DFT results

Formula  System  Theory  Remark  Result
amorphous In-Ga-Zn oxide (In:Ga:Zn = 10:1:1)  O atom (neighbours Zn at 1.94 Å (which has 4 O), Ga at 1.99 Å (5 O), In at 2.19 Å (6 O), In at 2.37 Å (6 O); 1.52 Å from the defect) at an O vacancy (charge +2; the missing O was bonded to 3 In and 1 Zn; nearest metals Zn at 2.1 Å, In at 2.2 Å, In at 2.3 Å, In at 2.3 Å and Ga at 3.4 Å), 1 eV broadening, energy scale calibrated to ZnO's measured peak  r²SCAN with half a core hole  not checked against measurements; a learned potential made the glass  maximum cross-section σ<sub>max</sub> of the 1st of 2 O K-edge absorption peaks 1.46 Mb; absolute height of the 2nd of 2 peaks in the oxygen K-edge absorption spectrum 0.81 Mb
amorphous InGaZnO4  O atom (of a hydroxyl; neighbours Zn at 2.03 Å (which has 4 O), In at 2.19 Å (5 O), Zn at 2.42 Å (5 O); H at 0.977 Å; 0.98 Å from the defect) at interstitial H (charge +1; as a hydroxyl; nearest metals Ga at 2.3 Å, Zn at 2.5 Å, Zn at 2.5 Å, In at 2.6 Å and Zn at 2.7 Å), 1 eV broadening, energy scale calibrated to ZnO's measured peak  r²SCAN with half a core hole  not checked against measurements; a learned potential made the glass  maximum cross-section σ<sub>max</sub> of the 1st of 2 O K-edge absorption peaks 1.11 Mb; absolute height of the 2nd of 2 peaks in the oxygen K-edge absorption spectrum 1.15 Mb
amorphous indium gallium zinc oxide with an atomic ratio of In:Ga:Zn = 4:2:3  O atom (neighbours In at 2.10 Å (which has 5 O), Zn at 2.13 Å (4 O), In at 2.13 Å (6 O), In at 2.17 Å (5 O)), quenched structure 3, no defects, broadening of 1 eV, energy axis shifted so the ZnO peak matches experiment  r²SCAN with a full core hole  not checked against measurements; a learned potential made the glass  maximum cross-section σ<sub>max</sub> of the 1st of 3 O K-edge absorption peaks 0.98 Mb; absolute height of the 2nd of 3 peaks in the oxygen K-edge absorption spectrum 0.79 Mb; oxygen K-edge X-ray absorption cross section at peak 3 of 3 0.47 Mb
non-crystalline In-Zn oxide of metal composition In:Zn = 1:1  O atom (neighbours Zn at 2.00 Å (which has 4 O), Zn at 2.06 Å (4 O), In at 2.16 Å (6 O), In at 2.32 Å (5 O)), quenched structure 2, no defects, broadening of 1 eV, energy axis shifted so the ZnO peak matches experiment  r²SCAN with a full core hole  not checked against measurements; a learned potential made the glass  maximum cross-section σ<sub>max</sub> of the 1st of 3 O K-edge absorption peaks 0.98 Mb; absolute height of the 2nd of 3 peaks in the oxygen K-edge absorption spectrum 1.06 Mb; oxygen K-edge X-ray absorption cross section at peak 3 of 3 0.59 Mb
amorphous Ga<sub>2</sub>O<sub>3</sub> (a-Ga<sub>2</sub>O<sub>3</sub>)  O atom (neighbours Ga at 1.83 Å (which has 4 O), Ga at 1.93 Å (4 O), Ga at 2.02 Å (5 O); 2.38 Å from the defect) at an O vacancy (charge 0; the missing O was bonded to 4 Ga; nearest metals Ga at 1.4 Å, Ga at 2.0 Å, Ga at 2.1 Å, Ga at 2.2 Å and Ga at 3.4 Å), convolved with a 1 eV broadening function, energies calibrated on the observed peak of ZnO  LAK with a full core hole on r²SCAN geometries  not checked against measurements; a learned potential made the glass  maximum cross-section σ<sub>max</sub> of the 1st of 2 O K-edge absorption peaks 1.20 Mb; absolute height of the 2nd of 2 peaks in the oxygen K-edge absorption spectrum 0.73 Mb
amorphous In-Ga-Zn oxide (In:Ga:Zn = 1:3:6)  O atom (neighbours Ga at 1.83 Å (which has 4 O), Ga at 1.85 Å (4 O), Ga at 2.05 Å (6 O)), defect-free, quenched sample 3, 1 eV broadening, energy scale calibrated to ZnO's measured peak  r²SCAN with half a core hole  not checked against measurements; a learned potential made the glass  maximum cross-section σ<sub>max</sub> of the 1st of 3 O K-edge absorption peaks 1.13 Mb; absolute height of the 2nd of 3 peaks in the oxygen K-edge absorption spectrum 1.20 Mb; oxygen K-edge X-ray absorption cross section at peak 3 of 3 0.37 Mb
amorphous indium gallium zinc oxide with an atomic ratio of In:Ga:Zn = 1:2:1  O atom (neighbours Ga at 1.83 Å (which has 4 O), Ga at 1.85 Å (4 O), In at 2.32 Å (6 O)), quenched structure 4, no defects, broadening of 1 eV, energy axis shifted so the ZnO peak matches experiment  LAK with a full core hole on r²SCAN geometries  not checked against measurements; a learned potential made the glass  maximum cross-section σ<sub>max</sub> of the 1st of 3 O K-edge absorption peaks 1.08 Mb; absolute height of the 2nd of 3 peaks in the oxygen K-edge absorption spectrum 1.01 Mb; oxygen K-edge X-ray absorption cross section at peak 3 of 3 0.48 Mb
amorphous indium gallium zinc oxide with an atomic ratio of In:Ga:Zn = 2:1:2  O atom (neighbours Ga at 1.82 Å (which has 4 O), Zn at 1.99 Å (4 O), In at 2.06 Å (5 O)), quenched structure 1, no defects, broadening of 1 eV, energy axis shifted so the ZnO peak matches experiment  LAK with a full core hole on r²SCAN geometries  not checked against measurements; a learned potential made the glass  maximum cross-section σ<sub>max</sub> of the 1st of 2 O K-edge absorption peaks 1.07 Mb; absolute height of the 2nd of 2 peaks in the oxygen K-edge absorption spectrum 0.94 Mb
non-crystalline In-Zn oxide of metal composition In:Zn = 1:3  O atom (of a hydroxyl; neighbours Zn at 1.98 Å (which has 4 O), In at 2.17 Å (5 O), Zn at 2.33 Å (5 O); H at 0.996 Å; 1.0 Å from the defect) at interstitial H (charge +1; as a hydroxyl; nearest metals Zn at 2.5 Å, In at 2.6 Å, Zn at 2.6 Å, Zn at 2.6 Å and Zn at 2.6 Å), convolved with a 1 eV broadening function, energies calibrated on the observed peak of ZnO  r²SCAN with a full core hole  not checked against measurements; a learned potential made the glass  maximum cross-section σ<sub>max</sub> of the 1st of 2 O K-edge absorption peaks 1.14 Mb; absolute height of the 2nd of 2 peaks in the oxygen K-edge absorption spectrum 1.70 Mb
amorphous indium gallium zinc oxide with an atomic ratio of In:Ga:Zn = 1:1:2  O atom (of a hydroxyl; neighbours Zn at 2.13 Å (which has 4 O), In at 2.17 Å (5 O), In at 2.39 Å (5 O); H at 1.018 Å; 1.02 Å from the defect) at interstitial H (charge +1; as a hydroxyl; nearest metals In at 2.5 Å, Zn at 2.5 Å, In at 2.7 Å, In at 2.7 Å and Zn at 2.7 Å), convolved with a 1 eV broadening function, energies calibrated on the observed peak of ZnO  r²SCAN with a full core hole  not checked against measurements; a learned potential made the glass  maximum cross-section σ<sub>max</sub> of the 1st of 3 O K-edge absorption peaks 1.01 Mb; absolute height of the 2nd of 3 peaks in the oxygen K-edge absorption spectrum 1.35 Mb; oxygen K-edge X-ray absorption cross section at peak 3 of 3 0.37 Mb
amorphous indium gallium zinc oxide with an atomic ratio of In:Ga:Zn = 1:3:2  O atom (of a hydroxyl; neighbours Ga at 1.99 Å (which has 5 O), Ga at 2.00 Å (4 O), In at 2.44 Å (6 O); H at 0.970 Å; 0.97 Å from the defect) at interstitial H (charge +1; as a hydroxyl; nearest metals Ga at 2.5 Å, Ga at 2.6 Å, In at 2.9 Å, In at 3.3 Å and Zn at 3.5 Å), convolved with a 1 eV broadening function, energies calibrated on the observed peak of ZnO  r²SCAN with a full core hole  not checked against measurements; a learned potential made the glass  maximum cross-section σ<sub>max</sub> of the 1st of 2 O K-edge absorption peaks 1.46 Mb; absolute height of the 2nd of 2 peaks in the oxygen K-edge absorption spectrum 0.45 Mb
amorphous indium gallium zinc oxide with an atomic ratio of In:Ga:Zn = 5:1:6  O atom (neighbours Zn at 1.93 Å (which has 4 O), Zn at 1.96 Å (4 O), In at 2.09 Å (6 O)), quenched structure 3, no defects, broadening of 1 eV, energy axis shifted so the ZnO peak matches experiment  r²SCAN with a full core hole  not checked against measurements; a learned potential made the glass  maximum cross-section σ<sub>max</sub> of the 1st of 3 O K-edge absorption peaks 1.02 Mb; absolute height of the 2nd of 3 peaks in the oxygen K-edge absorption spectrum 0.75 Mb; oxygen K-edge X-ray absorption cross section at peak 3 of 3 0.60 Mb
amorphous indium gallium zinc oxide with an atomic ratio of In:Ga:Zn = 3:1:2  O atom (neighbours Zn at 1.96 Å (which has 4 O), In at 2.07 Å (5 O), In at 2.34 Å (6 O)), quenched structure 3, no defects, broadening of 1 eV, energy axis shifted so the ZnO peak matches experiment  LAK with a full core hole on r²SCAN geometries  not checked against measurements; a learned potential made the glass  maximum cross-section σ<sub>max</sub> of the 1st of 3 O K-edge absorption peaks 0.81 Mb; absolute height of the 2nd of 3 peaks in the oxygen K-edge absorption spectrum 0.89 Mb; oxygen K-edge X-ray absorption cross section at peak 3 of 3 0.39 Mb
amorphous In<sub>2</sub>O<sub>3</sub> (a-In<sub>2</sub>O<sub>3</sub>)  O atom (neighbours In at 2.17 Å (which has 5 O), In at 2.22 Å (5 O), In at 2.28 Å (4 O), In at 2.32 Å (6 O); 3.64 Å from the defect) at an O vacancy (charge 0; the missing O was bonded to 3 In; nearest metals In at 1.5 Å, In at 1.8 Å, In at 3.0 Å, In at 3.6 Å and In at 3.7 Å), convolved with a 1 eV broadening function, energies calibrated on the observed peak of ZnO  LAK with a full core hole on r²SCAN geometries  not checked against measurements; a learned potential made the glass  maximum cross-section σ<sub>max</sub> of the 1st of 2 O K-edge absorption peaks 1.12 Mb; absolute height of the 2nd of 2 peaks in the oxygen K-edge absorption spectrum 0.76 Mb
amorphous indium gallium zinc oxide with an atomic ratio of In:Ga:Zn = 4:1:1  O atom (neighbours Zn at 2.05 Å (which has 4 O), Ga at 2.05 Å (5 O), In at 2.17 Å (5 O), In at 2.23 Å (5 O)), quenched structure 4, no defects, broadening of 1 eV, energy axis shifted so the ZnO peak matches experiment  r²SCAN with a full core hole  not checked against measurements; a learned potential made the glass  maximum cross-section σ<sub>max</sub> of the 1st of 3 O K-edge absorption peaks 0.99 Mb; absolute height of the 2nd of 3 peaks in the oxygen K-edge absorption spectrum 0.74 Mb; oxygen K-edge X-ray absorption cross section at peak 3 of 3 0.56 Mb
amorphous In-Ga-Zn oxide (In:Ga:Zn = 1:1:4)  O atom (neighbours Zn at 2.01 Å (which has 4 O), In at 2.15 Å (5 O), In at 2.16 Å (6 O), Zn at 2.18 Å (5 O)), defect-free, quenched sample 2, 1 eV broadening, energy scale calibrated to ZnO's measured peak  r²SCAN with half a core hole  not checked against measurements; a learned potential made the glass  maximum cross-section σ<sub>max</sub> of the 1st of 3 O K-edge absorption peaks 0.86 Mb; absolute height of the 2nd of 3 peaks in the oxygen K-edge absorption spectrum 0.93 Mb; oxygen K-edge X-ray absorption cross section at peak 3 of 3 0.81 Mb
amorphous In-Ga oxide (In:Ga = 3:1)  O atom (neighbours Ga at 1.90 Å (which has 5 O), In at 2.10 Å (5 O), In at 2.20 Å (6 O), In at 2.32 Å (6 O)), defect-free, quenched sample 3, 1 eV broadening, energy scale calibrated to ZnO's measured peak  LAK with a full core hole on r²SCAN geometries  not checked against measurements; a learned potential made the glass  maximum cross-section σ<sub>max</sub> of the 1st of 2 O K-edge absorption peaks 1.07 Mb; absolute height of the 2nd of 2 peaks in the oxygen K-edge absorption spectrum 0.79 Mb
amorphous indium gallium zinc oxide with an atomic ratio of In:Ga:Zn = 2:2:1  O atom (of a hydroxyl; neighbours Ga at 2.02 Å (which has 5 O), Zn at 2.07 Å (4 O), In at 2.48 Å (6 O); H at 0.979 Å; 0.98 Å from the defect) at interstitial H (charge +1; as a hydroxyl; nearest metals Ga at 2.5 Å, Zn at 2.6 Å, In at 2.8 Å, In at 2.8 Å and In at 3.0 Å), convolved with a 1 eV broadening function, energies calibrated on the observed peak of ZnO  r²SCAN with half a core hole  not checked against measurements; a learned potential made the glass  O K-edge XAS cross section at the maximum of the sole peak 1.25 Mb
non-crystalline In-Ga oxide of metal composition In:Ga = 1:1  O atom (of a hydroxyl; neighbours In at 2.07 Å (which has 4 O), In at 2.18 Å (5 O); H at 0.981 Å; 0.98 Å from the defect) at interstitial H (charge +1; as a hydroxyl; nearest metals In at 2.6 Å, In at 2.7 Å, Ga at 2.8 Å, In at 2.8 Å and Ga at 2.9 Å), convolved with a 1 eV broadening function, energies calibrated on the observed peak of ZnO  LAK with a full core hole on r²SCAN geometries  not checked against measurements; a learned potential made the glass  O K-edge XAS cross section at the maximum of the sole peak 1.30 Mb
amorphous indium gallium zinc oxide with an atomic ratio of In:Ga:Zn = 3:1:1  O atom (neighbours Zn at 1.98 Å (which has 5 O), Zn at 2.05 Å (5 O), In at 2.08 Å (5 O), In at 2.46 Å (6 O)), quenched structure 1, no defects, broadening of 1 eV, energy axis shifted so the ZnO peak matches experiment  r²SCAN with a full core hole  not checked against measurements; a learned potential made the glass  maximum cross-section σ<sub>max</sub> of the 1st of 3 O K-edge absorption peaks 1.04 Mb; absolute height of the 2nd of 3 peaks in the oxygen K-edge absorption spectrum 0.58 Mb; oxygen K-edge X-ray absorption cross section at peak 3 of 3 0.41 Mb
amorphous indium gallium zinc oxide with an atomic ratio of In:Ga:Zn = 2:1:1  mean spectrum of 32 random O atoms, defects: none, broadening: 1 eV, energy calibration: ZnO peak (expt.)  r²SCAN with half a core hole  not checked against measurements; a learned potential made the glass  maximum cross-section σ<sub>max</sub> of the 1st of 2 O K-edge absorption peaks 0.86 Mb; absolute height of the 2nd of 2 peaks in the oxygen K-edge absorption spectrum 0.88 Mb